Within HSE06 on r2SCAN geometries, Br-doped CdTe (F-43m, 9.0×10²⁰ cm⁻³, 6.25% of Te sites substituted) (periodic doping, neutral charge state, lattice vectors held at pristine r2SCAN+rVV10 values, SOC off) (remark: not checked against measurements) is found to have an electron–dopant scattering potential (rms matrix element × cell volume) for states 0.96 Å⁻¹ apart and 1.06 eV from the band edge of 84 eV Å³.
Within r2SCAN, InAs (space group F-43m) doped with Sb to 1.1×10²¹ cm⁻³ (6.25% substitution of As) (periodic doping, neutral charge state, lattice vectors held at pristine r2SCAN+rVV10 values, SOC off) (remark: not checked against measurements) is found to have an electron–dopant scattering potential (rms matrix element × cell volume) for states 1.03 Å⁻¹ apart and 1.19 eV from the band edge of 48 eV Å³.
hydrogen-doped α-Ga2O3, R-3c, with H substituting for 1.04% of the O atoms (6.5×10²⁰ /cm³) (regularly spaced neutral dopants, constrained to the pristine r2SCAN cell, no SO coupling) was studied in LAK on r2SCAN geometries (remark: not checked against measurements), where its electron–dopant scattering potential (rms matrix element × cell volume) for states 0.59 Å⁻¹ apart and 1.04 eV from the band edge equals 200 eV Å³.
Within TASK on r2SCAN geometries, MgZnO2 (Pmc2₁) with Ga replacing 3.12% of the Zn atoms, a dopant density of 6.6×10²⁰ cm⁻³ (non-SOC calculation, ordered alloy host at its undoped r2SCAN lattice constants, periodic neutral impurity array) (remark: not checked against measurements) is found to have an electron–dopant scattering potential (rms matrix element × cell volume) for states 0.56 Å⁻¹ apart and 0.78 eV from the band edge of 110 eV Å³.
W-doped Zn2SnO4 (P4122), 6.25% W_Zn, 1.5×10²¹ cm⁻³ (neutral dopant in a periodic supercell, site coordinated by 6 O, undoped r2SCAN lattice parameters, site symmetry 2, without SOC) was studied in HSE06 on r2SCAN geometries (remark: not checked against measurements), where its electron–dopant scattering potential (rms matrix element × cell volume) for states 0.81 Å⁻¹ apart and 1.69 eV from the band edge equals 12 eV Å³.
InGaZnO4 (R3m) containing 1.4×10²¹ cm⁻³ of S_O defects (2.78% of O sites) (Ga and Zn on distinct layers, neutral supercell dopants, site coordinated by 1 Ga + 3 Zn, host r2SCAN lattice constants, m site symmetry, SOC neglected) was studied in HSE06 on r2SCAN geometries (remark: not checked against measurements; another form is close in energy, and other methods may prefer it), where its electron–dopant scattering potential (rms matrix element × cell volume) for states 0.73 Å⁻¹ apart and 1.51 eV from the band edge equals 18 eV Å³.
Within LAK on r2SCAN geometries, anatase TiO2 (I41/amd) with Si on 1.56% of the Ti sites (4.6×10²⁰ cm⁻³) (periodic array of neutral dopants, at the undoped r2SCAN lattice, no spin-orbit coupling) (remark: not checked against measurements) is found to have an electron–dopant scattering potential (rms matrix element × cell volume) for states 0.66 Å⁻¹ apart and 0.12 eV from the band edge of 36 eV Å³.
Within TASK on r2SCAN+rVV10 geometries, 2H-MoTe2 (P63/mmc) with O on 1% of the Te sites (2.6×10²⁰ cm⁻³) (bulk layered crystal, periodic array of neutral dopants, at the undoped r2SCAN+rVV10 lattice, no spin-orbit coupling) (remark: not checked against measurements) is found to have an electron–dopant scattering potential (rms matrix element × cell volume) for states 0.71 Å⁻¹ apart and 0.00 eV from the band edge of 39 eV Å³.